First-principles data

ZrSi2 (space group #63), V_ZrV_Si by r2SCAN + transition-state theory with r2SCAN vibrations (remark: this method missed its lab check on diffusion in compounds; a lower path may exist) → log10 of the defect diffusion coefficient along the c axis in cm²/s at 300 °C -21.2
amorphous ternary oxide containing indium and zinc in a mole ratio of 1 to 2, Zn atom (neighbours O at 1.90, 1.96 and 1.99 Å; nearest metal Zn at 2.79 Å; 1.69 Å from the defect) at an O vacancy (charge +1; the missing O was bonded to 1 In and 3 Zn; nearest metals Zn at 1.7 Å, In at 1.8 Å, Zn at 2.2 Å, Zn at 2.7 Å and In at 3.2 Å) by r2SCAN (remark: a learned potential made the glass; it may ionize in a larger cell; this form is never the stable one in HSE06) → s-orbital spin population in the atom's PAW sphere 0.042 electrons, p-electron spin moment of the atom within its PAW sphere 0.041 electrons, atomic d spin population ρd within the PAW radius 0.007 electrons
gaseous CrBr2, name: chromium dibromide by ωB97M-V//ωB97X-D3(BJ) (remark: spin-contaminated) → E(cation//cation) − E(cation//neutral) -0.24 eV
rutile-structured TiO2 with Ti-site Si substitution (1 in 8 f.u.), (110) layer locked in plane to the IrO2 lattice, single-domain monoclinic Cm, parent rutile cell with b ≥ a, all lattice vectors held fixed, 0 K by r2SCAN+rVV10 with PBEsol's Born charges and ε∞ (remark: this method missed its lab check; for one orientation of the dopants; the cell is polar, so this may be a frozen ferroelectric's response; r2SCAN+rVV10 missed a lab check of how strain shifts anatase's soft mode; undoped rutile TiO2 comes out much too soft) → out-of-plane polarization change ΔP⊥ under a field of 1 MV/cm applied in the softer sense 5.40 μC/cm², out-of-plane energy storage density at 1 MV/cm (softer polarity) 2.67 J/cm³
Zr3Cu4Ge2 (space group #189), geometry optimized at the r²SCAN level by PBEsol → G/A (ballistic) across (0001) 0.200 ×10¹⁵ S/m², G/A (ballistic) across (10-10) 0.215 ×10¹⁵ S/m², G/A (ballistic) across (11-20) 0.214 ×10¹⁵ S/m², G/A (ballistic) across (10-11) 0.219 ×10¹⁵ S/m²
Zn2SiO4 glass, reaction Si-O + HF → Si-F + H-O of one molecule with one Si-O bond, at one 1.64 Å bond chosen for a low-energy saddle point, where the Si under attack has 4 O neighbours and the leaving O has 1 Si and 2 Zn, its other bonds lying at 108° and 125° to this one by r2SCAN+rVV10 (remark: a learned potential made the glass; other bonds change too; includes a lasting rearrangement of the glass) → ZPVE contribution to the reaction energy ΔEr (w.r.t. the gas-phase reactant and guest-free glass) 0.12 eV
elementary step Si2H6* + I* → SiH3SiH2* + HI* on hexagonal MoSi2(10-11) with Si termination by rev-vdW-DF2 (remark: not checked against measurements; the surface itself rearranges; a bond is so stretched that an adsorbate may be little more than its pieces) → ΔEr (each adsorbed species calculated separately) 0.53 eV
silicon atom replacing nickel at the Σ3 [1-10](112) symmetric tilt grain boundary in NiAl of CsCl type, replacing the least crowded nickel atom, one solute atom for every 0.80 nm² by r2SCAN (remark: not checked against measurements) → impurity segregation energy with respect to a substitutional lattice site in bulk NiAl (negative if bound) -0.12 eV
single F-for-O substitution in an amorphous oxide with cation composition In:Ga:Zn = 4:2:3, charge: +1, species: fluoride, F neighbors: Zn 1.99 Å, In 2.18 Å, In 2.38 Å by r2SCAN (remark: a learned potential made the glass) → harmonic frequency of the defect's highest localized mode with the host clamped 365 cm⁻¹, q_Bader of that F -0.78 e
gaseous ReBr3⁺, quartet, cation of: rhenium tribromide by ωB97X-D3(BJ) → harmonic vibrational wavenumber (mode 1 of 6, in increasing order) 47 cm⁻¹, harmonic vibrational wavenumber (mode 2 of 6, in increasing order) 75 cm⁻¹, harmonic vibrational wavenumber (mode 3 of 6, in increasing order) 76 cm⁻¹, harmonic vibrational wavenumber (mode 4 of 6, in increasing order) 292 cm⁻¹, harmonic vibrational wavenumber (mode 5 of 6, in increasing order) 356 cm⁻¹, harmonic vibrational wavenumber (mode 6 of 6, in increasing order) 356 cm⁻¹
adsorbed SiH4 on bare amorphous InGaZnO4, molecular adsorbate, areal density 0.86 nm⁻² by HSE06-D3//r2SCAN+rVV10 (remark: not checked against measurements; one small patch, and a learned potential made the glass; at best metastable, as a reacted form is lower in r2SCAN+rVV10) → binding energy to the surface (negative if bound) -0.64 eV
aminated monoclinic HfO2(001), with 3.8 bridging NH2 and 3.8 bridging OH per nm², etch step *Hf + *NH2 + HCl(g) + H2O(g) → *Hf-Cl + H2O(g) + NH3(g) (HCl turning NH2 into NH3, with H2O as the proton's relay), surface area of 1.06 nm² per cell by r2SCAN+rVV10 (remark: the surface is metastable, as it has a lower form) → Hf-Cl separation at the saddle point (bond formed in the reaction) 3.09 Å, O-H separation at the saddle point (bond formed in the reaction) 1.37 Å, N-H separation at the saddle point (bond formed in the reaction) 1.93 Å, Cl-H separation at the saddle point (bond broken in the reaction) 1.43 Å, O-H separation at the saddle point (bond broken in the reaction) 0.99 Å, r‡(N-Hf), shorter of two cleaved bonds 2.24 Å
CCCC* + C2* formation from open-chain C6* on the Ru(0001) slab, chain-C6: a chain of bare carbon atoms by harmonic transition-state theory on RPBE//rev-vdW-DF2 → lg(k_fwd/s⁻¹) at 200 °C -1.3, lg(k_fwd/s⁻¹) at 300 °C 1.1, lg(k_fwd/s⁻¹) at 400 °C 2.7, log₁₀(k_−1/s⁻¹), reverse step, per site with θ = 1 for each reacting adsorbate, T = 300 °C 1.0
gaseous NCl2Br, name: bromodichloroamine by ωB97M-V//ωB97X-D3(BJ) (remark: not checked against measurements) → IP_ad 9.32 eV, vertical electron affinity (VEA) 1.18 eV, adiabatic EA (large bond elongation in the anion) 2.50 eV
amorphous SiO2 with 4.1 OH per nm², bis(tert-butylimido)bis(dimethylamido)molybdenum adsorbed on a full inhibitor layer of butylphosphonic acid (bound by BuPO3H2 + OH* → PC4H10O3* + H2O; 3.4 per nm²), less one molecule per cell,, 1.45 nm² cell by rev-vdW-DF2//r2SCAN+rVV10 (remark: not checked against measurements; one patch of a glass that a learned potential made; the slab has a lower form) → ΔE_ads for the molecularly adsorbed state (negative = stable) -0.96 eV
bare TiN(100), reaction [CH3O]* + HfCl4 → Cl* + [CH3O]HfCl3 at a full inhibitor layer of trimethoxy(propyl)silane (bound by Si(nPr)(OMe)3 → SiC5H13O2* + CH3O*; 1.7 per nm²), 1.78 nm² cell by rev-vdW-DF2//r2SCAN+rVV10 (remark: not checked against measurements; from a constrained structure, not a true saddle; the top may be a constrained point on the way into the layer) → ETS − E(separated reactants) -0.23 eV
an isolated pair of neutral Y and Pd atoms, lowest electronic state found by scalar-relativistic r2SCAN → HOMO level at 1.3 Å separation -2.90 eV, HOMO level at 1.4 Å separation -3.13 eV, HOMO level at 1.5 Å separation -3.18 eV, HOMO level at 1.6 Å separation -3.21 eV, HOMO level at 1.8 Å separation -3.28 eV, HOMO level at 2 Å separation -3.37 eV
interstitial O in amorphous In2O3, at a site where it rests at charge 0 as a peroxide ion, with O bonded to In at 2.15 Å, In at 2.40 Å, and O bonded to In at 2.20 Å, In at 2.23 Å, In at 2.26 Å by HISS (remark: a learned potential made the glass; not checked against measurements, and a related check on crystals missed; one site in one model) → (0/−2) thermodynamic transition level below the conduction band edge 0.72 eV, (0/−2) thermodynamic transition level above the valence band edge 2.13 eV
Al(dmap)(CH3) adsorbed on Ni(111), dmap: 1-dimethylamino-2-propoxide by optB88-vdW//rev-vdW-DF2 (remark: the same calculation in rev-vdW-DF2 missed its lab check) → formation energy E_f with respect to solid aluminum and gaseous CH4, H2O, NH3 and H2 1.45 eV
RP-type layered perovskite Ca3Ti2O7, Cmc21 symmetry, no applied stress, a ≤ b in the frame of the ideal RP cell by LDA (remark: the same calculation in r2SCAN+rVV10 missed its lab check; the cell is polar, so this may be a frozen ferroelectric's response) → wavenumber of the soft transverse optical phonon polarised along a 136 cm⁻¹, polar soft-mode frequency ωSM along b 136 cm⁻¹, soft-mode wavenumber along c 223 cm⁻¹, fractional soft-mode contribution to ε_ion along a 0.16, Δε_soft/ε_ion along b 0.16, fractional soft-mode contribution to ε_ion along c 0.26
hexagonal La2O3 (space group #164), oxygen divacancy (V_O–V_O), charge +1, spin 1/2, on the O site with 6 La at a mean 2.73 Å and the O site with 4 La at a mean 2.39 Å, about Cs symmetry, nucleus: La with 5 O at 2.32 to 2.77 Å, 4.09 Å from the atom with the most spin, mean of 2 alike by PBEsol on HSE06 geometries → spin-up minus spin-down electron count in the atom's Voronoi cell 0.132 electrons
process SOF2(g) + e⁻ → SF2(g) + O⁺(g) + 2e⁻ by CCSD(T)//ωB97X-D3(BJ) (remark: not checked against measurements) → thermochemical onset at 0 K 18.99 eV
β-Si3N4(0001) functionalized with NH2 at 6.0/nm² and NH at 6.0/nm², band of the antisymmetric N-C stretch of CH3 bonded to N (mixed with the skeletal bend at Si bonded to two C and two N; rock of CH3 bonded to N; one mode per cell) at the reacting site after the step N-H* + SiMe3(NMe2) → N-SiMe2(NMe2)* + CH4, in-plane cell area of 1.5 nm² by PBEsol (remark: not checked against measurements; the product may have lower forms; rough, from few k-points) → IR intensity per cell summed over both in-plane directions 43 km/mol
H at an interstitial site in amorphous In-Ga oxide (In:Ga = 1:1 at. ratio), simulation cell of 180 atoms, sample ID 2 by HSE06 (relaxed in HSE06) (remark: a learned potential made the glass; not checked against measurements; the RPA puts such levels lower in energy) → (+1/-1) transition level below the conduction band minimum (most stable site for each charge state, hydride only for charge -1) -1.00 eV, defect level +1/-1 below EC (positive = below the CBM), with each charge state at its minimum-energy site -0.82 eV